Simulation summary

Hf(OMe)4 adsorbed on amorphous SiO2 with 4.1 F per nm², coverage 0.69 per nm², reacted: split into HfC3H9O3 (on O) and CH3O (on Si), 1 Hf-O bond opened; ωB97M-V//r²SCAN+rVV10 (remark: not checked against measurements; one small patch, and a learned potential made the glass; counts from the monomer, though the vapour can be largely dimers; the surface is metastable, as it has a lower form; other products may be lower); reactive adsorption energy from the gas (negative if exothermic) -1.61 eV
ClF₃ at the mono-H-terminated Si(111) surface, one H per topmost Si, coverage 0.87 per nm², reacted: split into FCl (unbound) and 2 × F (on Si), 2 Cl-F bonds opened; r²SCAN+rVV10 (remark: not checked against measurements; other products may be lower); reactive adsorption energy from the gas (negative if exothermic) -6.10 eV